Simulation summary

| crystal | case | method | remark | core-level C 1s binding-energy shift (relative to C bonded to 3 H and C in gaseous Hf(NEtMe)4) [eV] |
|---|---|---|---|---|
| a-SiO₂ functionalized with OH at 4.1 groups/nm² | C atom (bonded to 3 H and C; C-C 1.53 Å; one of 2 alike) of intact adsorbed Hf(NEtMe)4, adsorbate coverage of 0.69 per nm² | PBEsol ΔSCF on r²SCAN+rVV10 geometries | not checked against measurements; one small patch, and a learned potential made the glass; the surface is metastable, as it has a lower form; at best metastable, as a reacted form is lower | 0.28 |